Calculated properties

Calculations on the Be–Si complex (Be_Al–Si_Al) in aluminum nitride (charge 0, atom: Be with 4 N at 1.79 to 2.01 Å, part of the defect) with r2SCAN ΔSCF (remark: such values missed their lab check, which had only other elements; functionals differ on Be's initial-state shifts) yield an initial-state contribution to the Be 1s core-level shift relative to substitutional Be on the Al site in charge state -1 of 0.59 eV and a final-state screening term in ΔEB(Be 1s) relative to Be_Al(q = -1) of 0.09 eV.